DFT results

compound  space group  system  method  remark  specific surface energy [J/m^2]
Ag5Cu3  R3m  (11-20) surface, 7.0 Å film  PET-OMat-S (machine-learned potential)  -  1.0
tetragonal intermetallic MgHfIr2  P4/mmm  (110) facet, 4.5 Å slab  r2SCAN  -  2.0
orthorhombic magnesium nickel oxide MgNiO3  Pnma  (001) facet, 4.9 Å slab  LDA  doubtful: it includes the strain energy of another functional's geometry  1.6
Cd5S3SeTe  Imm2  (010) surface, 4.3 Å film  r2SCAN+D3(BJ)-ATM  doubtful: it includes the strain energy of another functional's geometry  0.4
hexagonal intermetallic La3CoGa3Sn2  P-62m  (10-10) facet, 6.4 Å slab  GAM  doubtful: it includes the strain energy of another functional's geometry  0.5
orthorhombic intermetallic La2PtPd2  Immm  (001) facet, 12.1 Å slab  rev-vdW-DF2  doubtful: it includes the strain energy of another functional's geometry  1.5
trigonal Si4CGe3  P3m1  (11-20) facet, 5.5 Å slab  r2SCAN  -  0.8
ZrPd2Al5  I4/mmm  (100) surface, 4.1 Å film  PBEsol  -  1.8
trigonal calcium silver sulfide CaAg2S2  P-3m1  (10-11) facet, 9.5 Å slab  LDA  -  0.5
rhombohedral intermetallic ScPt2Zn2Ga2  R-3m  (0001) facet, 20.7 Å slab  PBEsol  -  1.3
C11b Ti2Pd  -  (101) facet, 14.7 Å slab  PBEsol  -  2.2
orthorhombic cesium ytterbium iodide CsYbI3  Pnma  (100) facet, 8.6 Å slab  LDA  doubtful: it includes the strain energy of another functional's geometry  0.2